Computed values

DFT-r2SCAN run on tetragonal Pb3CdS2Se2 (I4/mmm) (remark: doubtful: the cell and its end members may not have kept one structure) finished: alloy formation enthalpy from the P4/mmm parent compounds Pb2SSe and Cd2SSe = 26.34 meV per atom